{"compound": "gaseous MgS", "system": "name: magnesium monosulfide", "method": "CCSD(T)//ωB97X-D3(BJ)", "remark": "not checked against measurements", "first vertical ionization energy [eV]": 7.84, "adiabatic IE [eV]": 7.74, "vertical electron affinity [eV]": 1.96, "EA_adiab [eV]": 2.02, "anion vertical electron detachment energy (VEDE) [eV]": 2.03}
{"compound": "gaseous GaMe(OiPr)", "system": "name: isopropoxo(methyl)gallium", "method": "PBE0-D3(BJ)//ωB97X-D3(BJ)", "remark": "not checked against measurements", "first vertical ionization energy [eV]": 7.32, "adiabatic IE [eV]": 6.34, "vertical electron affinity [eV]": 0.86, "EA_adiab [eV]": 1.41, "anion vertical electron detachment energy (VEDE) [eV]": 1.69}
{"compound": "gaseous NbCl2", "system": "name: niobium dichloride", "method": "CCSD(T)//ωB97X-D3(BJ)", "remark": "not checked against measurements", "first vertical ionization energy [eV]": 8.41, "adiabatic IE [eV]": 8.13, "vertical electron affinity [eV]": 1.32}
{"compound": "gaseous MoCp(OH)2", "system": "name: (cyclopentadienyl)dihydroxomolybdenum", "method": "ωB97M-V//ωB97X-D3(BJ)", "remark": "not checked against measurements; a ground state's spin is unsure", "first vertical ionization energy [eV]": 6.50, "adiabatic IE [eV]": 6.23, "vertical electron affinity [eV]": 0.05, "EA_adiab [eV]": 0.78}
{"compound": "gaseous SbCl2(NHMe)", "system": "name: dichloro(methylamido)antimony", "method": "r2SCAN-D4//ωB97X-D3(BJ)", "remark": "not checked against measurements", "first vertical ionization energy [eV]": 9.14, "EA_adiab [eV]": 1.62, "anion vertical electron detachment energy (VEDE) [eV]": 2.69}
{"compound": "gaseous IrOCl3", "system": "name: trichlorooxoiridium", "method": "B2GP-PLYP-D3(BJ)//ωB97X-D3(BJ)", "remark": "not checked against measurements; spin-contaminated", "first vertical ionization energy [eV]": 10.04}
{"compound": "gaseous SnHBr3", "system": "name: tribromohydridotin", "method": "CCSD(T)//ωB97X-D3(BJ)", "remark": "not checked against measurements", "first vertical ionization energy [eV]": 10.85, "adiabatic IE [eV]": 10.20, "vertical electron affinity [eV]": 0.72, "EA_adiab [eV]": 1.99, "anion vertical electron detachment energy (VEDE) [eV]": 3.07}
{"compound": "gaseous TeF5", "system": "name: tellurium pentafluoride", "method": "r2SCAN-D4//ωB97X-D3(BJ)", "remark": "not checked against measurements", "first vertical ionization energy [eV]": 11.76, "adiabatic IE [eV]": 10.78, "vertical electron affinity [eV]": 3.92, "anion vertical electron detachment energy (VEDE) [eV]": 5.53}
{"compound": "gaseous Al(OEt)2", "system": "name: diethoxoaluminium", "method": "B2GP-PLYP-D3(BJ)//ωB97X-D3(BJ)", "remark": "not checked against measurements", "first vertical ionization energy [eV]": 7.89, "adiabatic ionisation potential (AIP) for forming the rearranged cation [eV]": 6.65, "vertical electron affinity [eV]": 0.96, "EA_adiab [eV]": 1.42, "anion vertical electron detachment energy (VEDE) [eV]": 1.82}
{"compound": "gaseous HfCpCl2", "system": "name: dichloro(cyclopentadienyl)hafnium", "method": "PBE0-D3(BJ)//ωB97X-D3(BJ)", "remark": "not checked against measurements", "first vertical ionization energy [eV]": 6.85, "adiabatic IE [eV]": 6.74, "vertical electron affinity [eV]": 0.55}
{"compound": "gaseous InMe2(tBu)", "system": "name: (tert-butyl)dimethylindium", "method": "ωB97M-V//ωB97X-D3(BJ)", "remark": "not checked against measurements", "first vertical ionization energy [eV]": 8.01, "adiabatic IE [eV]": 7.03, "EA_adiab [eV]": 0.40, "anion vertical electron detachment energy (VEDE) [eV]": 1.11}
{"compound": "gaseous AuCl(N2)", "system": "name: chloro(dinitrogen)gold", "method": "CCSD(T)//ωB97X-D3(BJ)", "remark": "not checked against measurements", "first vertical ionization energy [eV]": 10.16, "adiabatic IE [eV]": 10.15, "vertical electron affinity [eV]": -0.02, "adiabatic electron affinity EA_ad (anion fragments into a weakly bound complex) [eV]": 1.04, "anion vertical detachment energy (anion consists of loosely bound fragments) [eV]": 2.44}
{"compound": "gaseous PH2(SH)", "system": "name: (sulfanyl)phosphine", "method": "ωB97M-V//ωB97X-D3(BJ)", "remark": "not checked against measurements", "first vertical ionization energy [eV]": 9.88, "adiabatic IE [eV]": 9.07, "EA_adiab [eV]": 0.02, "anion vertical electron detachment energy (VEDE) [eV]": 1.49}
{"compound": "gaseous AcOtBu", "system": "name: tert-butyl acetate", "method": "PBE0-D3(BJ)//ωB97X-D3(BJ)", "first vertical ionization energy [eV]": 9.67, "adiabatic IE [eV]": 9.34}
{"compound": "gaseous Pt(CO)2(PF3)", "system": "name: dicarbonyl(trifluorophosphine)platinum", "method": "ωB97M-V//ωB97X-D3(BJ)", "remark": "not checked against measurements", "first vertical ionization energy [eV]": 9.27, "adiabatic IE [eV]": 8.32, "vertical electron affinity [eV]": 1.07, "EA_adiab [eV]": 1.33, "anion vertical electron detachment energy (VEDE) [eV]": 1.54}
{"compound": "gaseous HfHF2", "system": "name: difluorohydridohafnium", "method": "PBE0-D3(BJ)//ωB97X-D3(BJ)", "remark": "not checked against measurements", "first vertical ionization energy [eV]": 8.22, "adiabatic IE [eV]": 7.70, "vertical electron affinity [eV]": 0.80, "EA_adiab [eV]": 0.79, "anion vertical electron detachment energy (VEDE) [eV]": 0.88}
{"compound": "gaseous NiO2", "system": "name: nickel dioxide", "method": "ωB97M-V//ωB97X-D3(BJ)", "remark": "not checked against measurements; a ground state's spin is unsure", "first vertical ionization energy [eV]": 11.00}
{"compound": "gaseous Mo(NtBu)(NH2)2", "system": "name: diamido(tert-butylimido)molybdenum", "method": "ωB97M-V//ωB97X-D3(BJ)", "remark": "not checked against measurements; a ground state's spin is unsure", "first vertical ionization energy [eV]": 6.19, "adiabatic IE [eV]": 6.16, "EA_adiab [eV]": 0.77}
{"compound": "gaseous CoCp(CO)2", "system": "name: dicarbonyl(cyclopentadienyl)cobalt", "method": "PBE0-D3(BJ)//ωB97X-D3(BJ)", "remark": "the double hybrid and the other functionals disagree", "first vertical ionization energy [eV]": 7.41, "adiabatic IE [eV]": 7.01}
{"compound": "gaseous Co(acac)3", "system": "name: tris(acetylacetonato)cobalt", "method": "ωB97M-V//ωB97X-D3(BJ)", "remark": "not checked against measurements", "first vertical ionization energy [eV]": 7.94, "adiabatic IE [eV]": 7.51, "vertical electron affinity [eV]": 0.48, "EA_adiab [eV]": 2.20, "anion vertical electron detachment energy (VEDE) [eV]": 3.64}
{"compound": "gaseous NbFCl", "system": "name: chlorofluoroniobium", "method": "CCSD(T)//ωB97X-D3(BJ)", "remark": "not checked against measurements", "first vertical ionization energy [eV]": 8.32, "adiabatic IE [eV]": 8.17, "vertical electron affinity [eV]": 1.16}
{"compound": "gaseous Bi(vinyl)", "system": "name: vinylbismuth", "method": "B2GP-PLYP-D3(BJ)//ωB97X-D3(BJ)", "remark": "not checked against measurements", "first vertical ionization energy [eV]": 7.39, "adiabatic IE [eV]": 7.38, "vertical electron affinity [eV]": 1.07, "EA_adiab [eV]": 1.14, "anion vertical electron detachment energy (VEDE) [eV]": 1.13}
{"compound": "gaseous EtSH", "system": "name: ethanethiol", "method": "B2GP-PLYP-D3(BJ)//ωB97X-D3(BJ)", "first vertical ionization energy [eV]": 9.20, "adiabatic IE [eV]": 9.12}
{"compound": "gaseous GaCl2(NMe2)", "system": "name: dichloro(dimethylamido)gallium", "method": "r2SCAN-D4//ωB97X-D3(BJ)", "remark": "this method's mean absolute error is over its lab check's limit", "first vertical ionization energy [eV]": 8.56}